Calculated properties

According to r²SCAN+rVV10, the reaction Si-CH3 + CH3OH → Si-OCH3 + CH4 of one molecule with one Si-CH3 bond in organosilicate glass (SiCOH) with one methyl group to each Si (modelled as Si22C22O33H66) (at one 1.84 Å bond picked as typical, with the attacked Si bonded to 3 O and 1 C, and the leaving C to 3 H and 1 Si at angles of 110°, 111° and 113° to the bond, with the molecule beside it, before it reacts) (remark: the glass is a bond-switching model) has a r(Si_attacked–C_leaving) of 1.84 angstrom, a distance from the molecule-derived O to the attacked Si site of 5.29 angstrom, a d(O_molecule–H_transferred) of 0.97 angstrom and a C···H distance (leaving atom to transferred atom) of 4.93 angstrom.

At the r²SCAN+rVV10 level, the reaction Si-C + HBr → Si-Br + H-C of one molecule with one Si-C bond in Si40C44H60 model of a-SiC:H at 42 at% H (at one 1.88 Å bond picked as typical, with the attacked Si bonded to 4 C, and the leaving C to 2 H and 2 Si at angles of 107°, 108° and 111° to the bond, with the molecule beside it, before it reacts) (remark: the glass is a bond-switching model) shows a r(Si_attacked–C_leaving) of 1.88 angstrom, a distance from the molecule-derived Br to the attacked Si site of 4.63 angstrom, a d(Br_molecule–H_transferred) of 1.48 angstrom and a C···H distance (leaving atom to transferred atom) of 3.37 angstrom.

According to r²SCAN+rVV10, the reaction Si-C + H2S → Si-SH + H-C of one molecule with one Si-C bond in amorphous silicon oxycarbide with 9% C and no H (modelled as Si42C10O64) (at one 1.97 Å bond picked for a low product, with the attacked Si bonded to 3 O and 1 C, and the leaving C to 4 Si at angles of 100°, 110° and 111° to the bond, in the product) (remark: the glass is a bond-switching model) has a r(Si_attacked–C_leaving) of 4.51 angstrom, a distance from the molecule-derived S to the attacked Si site of 2.10 angstrom, a d(S_molecule–H_transferred) of 5.25 angstrom and a C···H distance (leaving atom to transferred atom) of 1.10 angstrom.

According to r²SCAN+rVV10, the reaction Si-C + CH3OH → Si-OCH3 + H-C of one molecule with one Si-C bond in a-SiOCN containing 11 at.% H (Si40O40N18C10H14 cell) (at one 1.98 Å bond picked for a low transition state and for a low product, with the attacked Si bonded to 2 O, 1 N and 1 C, and the leaving C to 2 H and 2 Si at angles of 97°, 109° and 140° to the bond, in the product) (remark: the glass is a bond-switching model) has a r(Si_attacked–C_leaving) of 3.59 angstrom, a distance from the molecule-derived O to the attacked Si site of 1.61 angstrom, a d(O_molecule–H_transferred) of 2.15 angstrom and a C···H distance (leaving atom to transferred atom) of 1.09 angstrom.